We ran DFT (r2SCAN) on Sc$_{5}$Zr$_{4}$Zn [P4/mmm] and found that its field gradient Vzz (Zn) is -2.25 ×10²¹ V/m², its field gradient's asymmetry (Zn) is 0.00, its quadrupole coupling size (Zn) is 6.63 MHz and its highest NQR line (Zn) is 1.99 MHz.
When RbBaPS$_{4}$ [Pnma] is calculated with r2SCAN+rVV10 shifted to the HSE06 gap, the refractive index at 589 nm (along a) is 2.11, the refractive index at 589 nm (along b) is 2.14 and the refractive index at 589 nm (along c) is 2.12.
We ran DFT (r2SCAN) on Sc$_{3}$Ir$_{2}$Zn [P4/mmm] and found that its energy of formation is -0.91 eV per atom.
When KMn$_{5}$(SeO$_{3}$)$_{6}$ [C2/c] is calculated with r2SCAN+U, the energy above hull is 0.0 meV/atom and the density is 4.08 g/cm³.
We ran hybrid DFT (HSE06) on CrO$_{2}$Cl$_{2}$ [P2$_{1}$] and found that its computed least direct gap is 3.50 eV and its computed band gap with spin-orbit coupling is 3.46 eV.
When LaCuNb$_{2}$O$_{7}$Cl [Pbam] is calculated with r2SCAN+U, the energy of formation is -2.77 eV per atom.
We ran DFT (r2SCAN) on WFeP8 [P-31c] and found that its field gradient Vzz (W) is 2.26 ×10²¹ V/m², its field gradient's asymmetry (W) is 0.00, its field gradient Vzz (Fe) is -1.18 ×10²¹ V/m² and its field gradient's asymmetry (Fe) is 0.00.
We ran r2SCAN+U on ZnNiF$_{4}$ [Cmmm] and found that its gap slope with pressure is 10.3 meV/GPa, its computed gap slope with log volume is -1.23 eV, its computed least direct gap slope with log volume is -1.23 eV, its log moment slope with log volume is 0.01 and its hydrostatic bulk modulus is 120 GPa.
We ran r2SCAN+rVV10 on K$_{7}$O$_{2}$Br$_{3}$ [I4/mmm] and found that its electron mass (in the ab plane) is 0.41 m_e and its electron mass (along c) is 0.47 m_e.
When Ag$_{8}$AlSn$_{2}$ [P$\bar{1}$] is calculated with DFT (r2SCAN), the states at the Fermi level per eV per atom of its element (Ag 4d) is 0.045, the states at the Fermi level per eV per atom of its element (Al 3p) is 0.42, the states at the Fermi level per eV per atom of its element (Sn 5s) is 0.091 and the states at the Fermi level per eV per atom of its element (Sn 5p) is 0.45.
We ran DFT (r2SCAN) on ScCoIrSn [F$\bar{4}$3m] and found that its sizes of spin moments (with spin-orbit coupling, Co) is 1.56 μB.
We ran r2SCAN+rVV10 on Pd$_{2}$IrTe$_{6}$ [P$\bar{3}$1m] and found that its states at the Fermi level is 0.31 per eV per atom.
We ran DFT (r2SCAN) on Co$_{6}$NiRh [P$\bar{6}$m2] and found that its field gradient Vzz (Ni) is 0.46 ×10²¹ V/m², its field gradient's asymmetry (Ni) is 0.00, its quadrupole coupling size (Ni) is 1.80 MHz, its highest NQR line (Ni) is 0.898 MHz, its field gradient Vzz (Rh) is -0.83 ×10²¹ V/m² and its field gradient's asymmetry (Rh) is 0.00.
We ran DFT (r2SCAN) on Mg$_{4}$Ag$_{2}$ZnGa$_{2}$ [P$\bar{1}$] and found that its elastic constant (C44) is 28.9 GPa, its elastic constant (C55) is 27.1 GPa, its elastic constant (C66) is 36.9 GPa, its elastic constant (C14) is 2.4 GPa, its elastic constant (C15) is -3.0 GPa and its elastic constant (C16) is 7.4 GPa.
When Mg2MnN2 [C2/m] is calculated with DFT (r2SCAN), the elastic constant (C46) is 6.1 GPa.
When SrPd(SO$_{4}$)$_{2}$ [R$\bar{3}$] is calculated with DFT (r2SCAN), the largest spin moment within a sphere is 1.41 μB.